First-principles data

With DFT (r2SCAN), we obtain for a scandium substitutional on tin in rutile SnO2 (defect charge of -1) a Sc-O bond length (6 nearest O atoms) of 2.10 Å and a Sc–O bond-stretching force constant (6 nearest O neighbours) of 4.1 eV/Å².

Calculations on a scandium substitutional on indium in GaInZnO4 (#160) (ordered host, defect in charge state 0) with DFT (r2SCAN) yield a Sc-O bond length (6 nearest O atoms) of 2.15 Å and a Sc–O bond-stretching force constant (6 nearest O neighbours) of 2.8 eV/Å².